Simulation summary

When Mg in solid solution in Zr in P6₃/mmc is calculated with RPBE on r2SCAN geometries (remark: the same calculation in r2SCAN missed its lab check on differences between solutes), the equilibrium Ea for diffusion via vacancies, from the ground-state site is 2.75 eV.
We ran RPBE on r2SCAN geometries on Cr in solid solution in Hf in P6₃/mmc (remark: the same calculation in r2SCAN missed its lab check on differences between solutes) and found that its equilibrium Ea for diffusion via vacancies, from the ground-state site is 3.01 eV.
When La in solid solution in W in Pm-3n is calculated with PBEsol on r2SCAN geometries (remark: the same calculation in r2SCAN missed its lab check on differences between solutes), the equilibrium Ea for diffusion via vacancies, from the ground-state site is 5.23 eV.
When dissolved Sb in Rh in Fm-3m is calculated with RPBE on r2SCAN geometries (remark: the same calculation in r2SCAN missed its lab check on differences between solutes), the equilibrium Ea for diffusion via vacancies, from the ground-state site is 3.11 eV.
When Ni in solid solution in Ag in Fm-3m is calculated with RPBE on r2SCAN geometries (remark: the same calculation in r2SCAN missed its lab check on differences between solutes), the equilibrium Ea for diffusion via vacancies, from the ground-state site is 1.55 eV.
We ran RPBE on r2SCAN geometries on Y in solid solution in Cu in Fm-3m (remark: the same calculation in r2SCAN missed its lab check on differences between solutes) and found that its equilibrium Ea for diffusion via vacancies, from the ground-state site is 1.08 eV.
When Sc in solid solution in Ta in Im-3m is calculated with optB86b-vdW on r2SCAN geometries (remark: the same calculation in r2SCAN missed its lab check on differences between solutes), the equilibrium Ea for diffusion via vacancies, from the ground-state site is 3.46 eV.
We ran RPBE on r2SCAN geometries on Os in solid solution in Nb in Im-3m (remark: the same calculation in r2SCAN missed its lab check on differences between solutes) and found that its equilibrium Ea for diffusion via vacancies, from the ground-state site is 4.31 eV.